r2SCAN meta-GGA run on Ti6CoPd5 in C2/m finished: n(Ti 3d) per atom summed over filled states = 2.8, centroid of the occupied Ti 3d PDOS (E_F = 0) = -1.94 eV, n(Co 3d) per atom summed over filled states = 7.8, centroid of the occupied Co 3d PDOS (E_F = 0) = -2.42 eV, n(Pd 4d) per atom summed over filled states = 9.2, centroid of the occupied Pd 4d PDOS (E_F = 0) = -3.96 eV
r2SCAN meta-GGA run on Ca1 Ir1 Zn2 in Cmcm, #63 finished: DOS at E_F = 0.45 per eV per atom
r²SCAN+U run on RaCoF6 in P-1 finished: electron effective mass m_e* at 11° from the (001) normal = 39 m_0
r2SCAN meta-GGA run on 6H-perovskite Ba3LaIr2O9 finished: plasma frequency = 0.64 eV, root-mean-square Fermi velocity = 0.97 ×10⁵ m/s, ρ·λ = 128 ×10⁻¹⁶ Ω m², ω_p,min = 0.55 eV, plasma frequency along the direction where it is highest = 0.68 eV, electrical resistivity times electron mean free path (ρ·λ) for transport along the best axis = 112 ×10⁻¹⁶ Ω m²
r2SCAN meta-GGA run on Sr2Pd5As4 in Fmmm finished: plasma frequency = 2.78 eV, root-mean-square Fermi velocity = 3.98 ×10⁵ m/s, ρ·λ = 26.6 ×10⁻¹⁶ Ω m², ω_p,min = 2.45 eV, plasma frequency along the direction where it is highest = 3.07 eV, electrical resistivity times electron mean free path (ρ·λ) for transport along the best axis = 22.3 ×10⁻¹⁶ Ω m²
r2SCAN meta-GGA run on MgAgAs-type HfNiSn finished: calculated direct band gap = 1.41 eV, calculated fundamental gap including spin–orbit effects = 0.43 eV [measured: band gap 0.22 eV (half-Heusler, approximate, undoped)]
r2SCAN meta-GGA run on ordered Hf0.5Ti0.5Nb2 in P-1, #2 finished: DOS at E_F = 1.32 per eV per atom
r2SCAN meta-GGA run on La12ScSn3 in P4/mmm finished: net magnetization = 0.00 μB per atom
r2SCAN meta-GGA run on Co1 Fe1 Ir2 Nb2 Zn2 in P-4m2, #115 finished: Fermi-level density of states g(E_F) in the presence of SOC = 0.51 per eV per atom, binding energy per atom relative to free atoms (SOC included) = 5.05 eV/atom
r2SCAN meta-GGA run on Cu1 Mn2 Sb3 in P-4m2, #115 finished: optical absorption per unit volume of a small spherical particle in water between 400 and 700 nm = 12 μm²/μm³, optical absorption per unit volume of a small spherical particle in water between 700 and 1350 nm = 4.2 μm²/μm³
r²SCAN+rVV10 run on La1 Li2 Sb1 Se4 in Imma, #74 finished: magnitude of e²qQ/h at the Sb site = 16.3 MHz, highest nuclear quadrupole resonance frequency of antimony = 4.76 MHz
r2SCAN meta-GGA run on UNH in R-3m finished: ε_1 at 633 nm = 3.9, imaginary permittivity ε″ at 633 nm = 3.5
r2SCAN meta-GGA run on Ge1 Ni2 Pt5 in Pbam, #55 finished: calculated energy band gap = 0.00 eV
r2SCAN meta-GGA run on Cd11 Sr1 in I41/amd, #141 (remark: metallic, and in good metals electrons carry most of the heat) finished: ratio of bulk modulus to shear modulus = 2.10, longitudinal sound velocity v_L = 3.36 km s⁻¹, transverse sound velocity = 1.81 km s⁻¹, average acoustic velocity = 2.02 km s⁻¹, Debye temperature θ_D = 212 K, theoretical minimum κ_L = 0.48 W/m-K
r2SCAN meta-GGA run on ordered Cs0.5K1.5CdH4 in P-3m1, #164 finished: effective mass of electrons in the (001) plane = 0.84 m_0, effective electron mass in the c direction = 1.3 m_0
r2SCAN meta-GGA run on Ni2RhSn in C2/m finished: mean atoms-in-molecules (AIM) charge on Ni = -0.05 e, mean atoms-in-molecules (AIM) charge on Rh = -0.54 e, mean atoms-in-molecules (AIM) charge on Sn = 0.64 e
r2SCAN meta-GGA run on Ag5 Au1 Mg2 in Pbam, #55 finished: nearest-neighbour Mg–Au distance = 2.83 Å, nearest-neighbour Ag–Ag distance = 2.88 Å
r2SCAN meta-GGA run on Cu4 Ga2 Zn3 in R-3m, #166 finished: ρλ along the worst axis = 10.0 ×10⁻¹⁶ Ω m²
r²SCAN+U+rVV10 run on CsMn2SnBr8 in P-3 finished: valence band effective density of states N_v at room temperature = 6e+20 per cm³, spacing between the uppermost valence band and the next one of like spin = 0.71 eV, E_VBM − E_VBM(opposite spin) = 0.47 eV
r2SCAN meta-GGA run on Ga3 Rh2 Sc1 in Cmcm, #63 finished: optical absorption per unit volume of a small spherical particle in water between 400 and 700 nm = 17 μm²/μm³, optical absorption per unit volume of a small spherical particle in water between 700 and 1350 nm = 5.2 μm²/μm³
r²SCAN+U+rVV10 run on Cd2 I6 Mn1 in P-31m, #162 finished: effective mass of electrons in the (001) plane = 0.63 m_0, effective electron mass in the c direction = 1.5 m_0
r²SCAN+U run on Co1 Li2 Mn1 O8 P2 in P21/m, #11 finished: magnitude of e²qQ/h at the Mn site = 25.5 MHz, highest nuclear quadrupole resonance frequency of manganese = 7.47 MHz
r2SCAN meta-GGA run on HfMoGa6 in P4/mmm finished: ρλ along the worst axis = 28.8 ×10⁻¹⁶ Ω m², current spin polarisation P = 8 %
r²SCAN+U+rVV10 run on Cl5 Hg1 Mo1 in P-1, #2 finished: nearest-neighbour Hg–Cl distance = 2.31 Å, nearest-neighbour Mo–Cl distance = 2.46 Å
r²SCAN+rVV10 run on Pb3Bi2S6 in C2/m finished: ratio of bulk modulus to shear modulus = 2.22, longitudinal sound velocity v_L = 3.39 km s⁻¹, transverse sound velocity = 1.80 km s⁻¹, average acoustic velocity = 2.01 km s⁻¹, Debye temperature θ_D = 201 K, theoretical minimum κ_L = 0.44 W/m-K
r2SCAN meta-GGA run on Ag1 Al2 Au2 Y1 in P-3m1, #164 finished: Y 4d projected DOS at the Fermi level (states/eV per Y atom) = 0.83, Ag 4d projected DOS at the Fermi level (states/eV per Ag atom) = 0.068, Au 5d projected DOS at the Fermi level (states/eV per Au atom) = 0.10, Al 3p projected DOS at the Fermi level (states/eV per Al atom) = 0.44
r2SCAN meta-GGA run on O6 Os1 Sr1 Ti1 in C2, #5 finished: mean atoms-in-molecules (AIM) charge on Sr = 1.71 e, mean atoms-in-molecules (AIM) charge on Ti = 2.31 e, mean atoms-in-molecules (AIM) charge on Os = 2.57 e, mean atoms-in-molecules (AIM) charge on O = -1.10 e
r²SCAN shifted to the HSE06 gap run on Ag1 Ca1 Ge2 O6 in C2/c, #15 finished: n (λ = 589 nm, E at 18° to b) = 2.11, refractive index at 589 nm at 25° to the c axis = 2.32, refractive index at 589 nm for light polarized at 7° to a = 2.37
HSE06 hybrid DFT run on In6 Sn2 Zn1 in C2/m, #12 finished: calculated energy band gap = 0.00 eV
r2SCAN meta-GGA run on As1 B1 La2 Pd6 in R-3m, #166 finished: mean interband ε″ (800–2500 nm) = 28
r2SCAN meta-GGA run on GdYO2 in P63/mmc (remark: metallic, and in good metals electrons carry most of the heat) finished: ratio of bulk modulus to shear modulus = 2.07, longitudinal sound velocity v_L = 5.33 km s⁻¹, transverse sound velocity = 2.89 km s⁻¹, average acoustic velocity = 3.22 km s⁻¹, Debye temperature θ_D = 364 K, theoretical minimum κ_L = 0.89 W/m-K
r2SCAN meta-GGA run on Ni2 P1 Rh1 in Cmcm, #63 finished: plasma frequency = 3.83 eV, root-mean-square Fermi velocity = 3.22 ×10⁵ m/s, ρ·λ = 11.3 ×10⁻¹⁶ Ω m², ω_p,min = 3.36 eV, plasma frequency along the direction where it is highest = 4.27 eV, electrical resistivity times electron mean free path (ρ·λ) for transport along the best axis = 9.53 ×10⁻¹⁶ Ω m²